We ran r²SCAN ΔSCF on r²SCAN+rVV10 geometries on a surface Hf atom (bonded to 3 O and 4 F, and to N of the adsorbate; 2.6 Å below the adsorbate-free surface's top heavy atom) beside intact adsorbed SiMe3(NHSiMe3) on amorphous HfO2 with 6.7 F atoms/nm² (adsorbed at a surface density of 0.84 × 10¹⁴ per cm²) (remark: its lab check passed, but had no case like this; one small patch, and a learned potential made the glass; the surface is metastable, as it has a lower form; less sure for a transition metal in a compound) and found that its Hf 4f7/2 BE shift from the substrate signal is 0.73 eV, its initial-state Hf 4f7/2 chemical shift referenced to the substrate signal is 0.66 eV and its ΔBE_final(Hf 4f7/2) vs. substrate peak is 0.07 eV.